Calculated properties

At the scalar-relativistic LDA level, a two-atom system of uncharged H and Fe in free space (CM-frame energies, classical scattering off the repulsive wall of the lowest electronic state found) (remark: not checked against measurements) shows a σ_MT(E = 100 eV) of 0.737 Å², a σ_MT(E = 300 eV) of 0.347 Å², a σ_MT(E = 1000 eV) of 0.120 Å² and a σ_MT(E = 3000 eV) of 0.0346 Å².